DFT results

crystal & symmetry & case & theory & remark & result \\
\hline
In2Al2As2SbP & Pm & +1% biaxial strain in the (100) plane & PBE & - & lattice constant a 5.952 Å; lattice constant b 4.293 Å; lattice constant c 8.595 Å; density 4.432 g/cm³; mean distance to the nearest neighbour 2.532 Å; shortest distance from P to its first shell of neighbours 2.421 Å \\
ordered SnZr$_{0.5}$Ti$_{0.5}$O$_3$ & Pmm2, #25 & uniaxial strain ε = +1.5% along [010] & r2SCAN & doubtful & hole mass (harmonic mean over directions) 0.526 m_e \\
Cd$_3$In & Immm, #71 & uniaxial strain ε = +1.6% along [100] & r2SCAN & - & calculated band gap 0.00 eV \\
fluorite TiO2 & Fm-3m & - & PBE & - & energy relative to the anatase structure 298.0 meV/atom \\
TiSiC$_2$ & P3m1, #156 & biaxial ε$_∥$ = +1.6%, (11$\bar{2}$0) plane & MACE-MPA-0 (machine-learned potential) & - & lowest optical phonon at the zone centre (negative if imaginary) 187.4 cm⁻¹ \\
PtCu & I4$_1$/amd, #141 & - & MACE-MPA-0 (machine-learned potential) & - & volume 13.9 Å³ per atom \\
Ga3Al2As2Sb3 & Imm2 & +5.4% shear strain between [001] and [010] & WC & - & calculated band gap 0.24 eV \\
KAlTi$_2$O$_6$ & Amm2, #38 & - & MACE-MPA-0 (machine-learned potential) & - & formation energy -2.91 eV per atom \\